Simulation summary

Compound  Symmetry  Method  Modulus of rigidity [GPa]  Modulus of elasticity in tension [GPa]  ν  Crystal density [g/cm^3]  Bulk modulus −V(∂P/∂V) [GPa]  AU
HfTa₂Al₄  I4/mmm  DFT (r2SCAN)  98.3  241  0.23  8.92  148  0.22
ZrMnP  Pnma  DFT (r2SCAN)  111  271  0.22  6.62  159  0.25
Mg₂InNbO₆  R3  DFT (r2SCAN)  82.2  211  0.29  5.22  164  0.13
Mg2BiN  R-3m  DFT (r2SCAN)  38.2  98.1  0.28  6.41  73.1  4.9
Sc4Ir3  R-3m  DFT (r2SCAN)  52.5  140  0.33  9.65  137  0.41
BaPtAgIn  R3m  DFT (r2SCAN)  21.1  55.9  0.33  8.50  50.5  0.72
LaMgNiIn₃  Pmma  DFT (r2SCAN)  42.5  106  0.24  7.06  69.0  0.42
Ca₃AsP  P2₁/c  r2SCAN+rVV10  26.5  66.6  0.25  2.85  43.8  0.28